| compound | system | theory | remark | result |
|---|---|---|---|---|
| the third transition state in the aqueous oxidation of the Ge-Si bond of Ge(SiH3)F2-SiH3 (a cluster model of SiGe) by HO2⁻ | 3 further explicit waters, etchant at 1 mol/L, multistep oxidation; at this point: Ge-O forms and O-O breaks | ωB97M-V/SMD//B3LYP-D4 | - | IAO atomic charge at the Ge centre 0.59 e; charge of the departing Si atom in the intrinsic atomic orbital basis 1.03 e; Wiberg index of the developing Ge···O bond 0.19 |
| amorphous In-Ga-Zn oxide (In:Ga:Zn = 1:3:2) | O atom (bonded to 3 Ga; 2.53 Å from the defect) at interstitial H (charge -1; as a hydroxyl; nearest metals Zn at 2.3 Å, Ga at 2.4 Å, Ga at 2.4 Å, In at 2.8 Å and In at 3.2 Å) | HSE06 on r2SCAN geometries | such values missed their lab check; a learned potential made the glass; metals trap two of the electrons, and in HSE06 such forms are almost never as stable as charge +1; includes a lasting rearrangement of the glass | ¹⁷O quadrupolar coupling constant C_Q 4.18 MHz |
| single Al atom on free-standing monolayer 1H-MoSe2 with one Se of the top layer substituted by O | - | r2SCAN+rVV10 | this method missed its lab check | E_bind at the most favourable binding site, free-atom reference, positive when bound 2.36 eV; energy at the penetration transition state, referenced to the free atom 0.52 eV; ΔE at the most stable site vs. bulk Al 1.37 eV; ΔETS for passing through the sheet (ref. bulk Al) 4.25 eV; most favorable site energy, adatom on the perfect sheet as reference -1.00 eV; transition-state energy of through-layer migration, adatom on the pristine layer as reference 1.88 eV |
| bare tungsten(110) | reaction [C3H9O3Si]* + Hf(NMe2)4 → NMe2* + [C3H9O3Si]Hf(NMe2)3* (Hf(NMe2)4 = tetrakis(dimethylamido)hafnium) at a full inhibitor layer of trimethoxy(phenyl)silane (bound by SiPh(OMe)3 → SiC9H13O3* + ½ H2; 1.3 per nm²), A = 1.48 nm², P = 10 Pa | transition-state theory on optB88-vdW//r2SCAN+rVV10 | not checked against measurements; from a constrained structure, not a true saddle; the product can fall back, so it assumes a further step that takes 1 s; with estimated vibrations | base-10 logarithm of the per-site net rate in s⁻¹ at 150 °C, assuming no competing reactions -8.0; base-10 logarithm of the per-site net rate in s⁻¹ at 250 °C, assuming no competing reactions -7.7; base-10 logarithm of the per-site net rate in s⁻¹ at 350 °C, assuming no competing reactions -7.9 |
| gas-phase dissociation SeMe(NCO)⁻ → Se(NCO)⁻ + CH3 | - | ωB97M-V//ωB97X-D3(BJ) | not checked against measurements | E_diss at 0 K 1.33 eV |
| monoclinic gallia | N_O-Ga_i associate, q = 0, 3-fold coordinated O site, host O–Ga bond lengths 1.84–1.94 Å | r2SCAN meta-GGA | such values missed their lab check | initial-state O 1s BE shift vs. pristine bulk (one atom, 2.2 Å from defect center) -0.46 eV; initial-state EB(defective) − EB(pristine) for O 1s, averaged over 2 atoms 2.3 Å from the defect center -0.30 eV; initial-state EB(defective) − EB(pristine) for O 1s, averaged over 2 atoms 3.1 Å from the defect center -0.11 eV; initial-state O 1s BE shift vs. pristine bulk (one atom, 3.5 Å from defect center) 0.00 eV; initial-state EB(defective) − EB(pristine) for O 1s, averaged over 2 atoms 3.8 Å from the defect center -0.05 eV; initial-state EB(defective) − EB(pristine) for O 1s, averaged over 2 atoms 4.1 Å from the defect center 0.17 eV |
| gas-phase dissociative ionization e⁻ + Se(tBu)Cl → SeCl + tBu⁺ + 2 e⁻ | - | ωB97M-V//ωB97X-D3(BJ) | not checked against measurements | 0 K thermochemical threshold energy 9.12 eV |
| AlFI2/γ-TiAl(110) (Al-terminated) | - | RPBE//rev-vdW-DF2 | the same calculation in rev-vdW-DF2 missed its lab check; some starts fell apart, so it may be short-lived | adsorption energy E_ads (negative = bound) -1.51 eV; formation energy relative to Al(s), HF(g), HI(g) and H2(g) -4.47 eV |